We ran vdW-DF3-opt2 on a (110) thin film of MgSc3Ir2 (about 9 Å thick (on the ordered crystal's own axes)) (remark: doubtful) and found that its density of states within about 0.2 eV of the Fermi energy is 0.837 states/eV per atom. We ran r²SCAN on the Ti2RuB2(100) surface (P4/mbm) (8.7 Å film) and found that its density of states within about 0.2 eV of the Fermi energy is 0.696 states/eV per atom. When the YPd3Au4(100) surface (Immm) (4.0 Å film) is calculated with PBEsol, the density of states within about 0.2 eV of the Fermi energy is 0.392 states/eV per atom. We ran PBEsol on the ZrPd2Si2(010) surface (Cmc21) (22.4 Å film) and found that its density of states within about 0.2 eV of the Fermi energy is 0.457 states/eV per atom. When the ordered Ba2.5Ca0.5Mg2(101) surface (P4/mmm) (12.6 Å film) is calculated with HSE06 (remark: doubtful), the density of states within about 0.2 eV of the Fermi energy is 0.991 states/eV per atom. When the CaYSeS(11-20) surface (R3m) (4.0 Å film) is calculated with HSE06, the density of states within about 0.2 eV of the Fermi energy is 0.564 states/eV per atom. We ran N12 on a (110) film of TiRh8 (about 11 Å thick ({100} on the underlying cubic axes)) and found that its density of states within about 0.2 eV of the Fermi energy is 1.446 states/eV per atom. When the CrMn2Ga(110) surface (P4/mmm) (6.0 Å film) is calculated with PBEsol (remark: doubtful), the density of states within about 0.2 eV of the Fermi energy is 0.700 states/eV per atom, the spin polarization P close to the Fermi level is -42.71 % and the maximum site-projected spin moment is 2.377 μB. When a (001) thin film of Y6Ru5Ag (about 7 Å thick ({110} on the underlying cubic axes), with Fe for the outermost Ru) is calculated with HISS, the density of states within about 0.2 eV of the Fermi energy is 0.485 states/eV per atom, the spin polarization P close to the Fermi level is -19.11 % and the maximum site-projected spin moment is 2.853 μB. We ran HSE06 on a (110) thin film of RhPdZnGa (about 8 Å thick, with Cd for the outermost Ga) (remark: doubtful) and found that its density of states within about 0.2 eV of the Fermi energy is 0.308 states/eV per atom. When a (010) thin film of PdNiSn (about 9 Å thick (on the ordered crystal's own axes), with Cu for the outermost Pd) is calculated with PBEsol, the density of states within about 0.2 eV of the Fermi energy is 0.479 states/eV per atom. We ran rVV10 on a (110) thin film of Pd3In2Sb (about 12 Å thick (on the ordered crystal's own axes), with Tl for the outermost In) and found that its density of states within about 0.2 eV of the Fermi energy is 0.467 states/eV per atom. We ran MS1 on a (0001) film of Rh2Pd3 (about 11 Å thick ({111} on the underlying cubic axes), with Ru for the outermost Rh) and found that its density of states within about 0.2 eV of the Fermi energy is 1.336 states/eV per atom. We ran HSE06 on the Rh5NiIn6(001) surface (P2/m) (20.5 Å film) and found that its density of states within about 0.2 eV of the Fermi energy is 0.318 states/eV per atom. We ran r²SCAN on a (001) film of AuAg4 (about 10 Å thick ({100} on the underlying cubic axes), with Pd for the outermost Ag) and found that its density of states within about 0.2 eV of the Fermi energy is 0.458 states/eV per atom. We ran PBEsol on the (11-20) surface of LaRhP (P63/mmc) (4.1 Å film) and found that its density of states within about 0.2 eV of the Fermi energy is 1.278 states/eV per atom.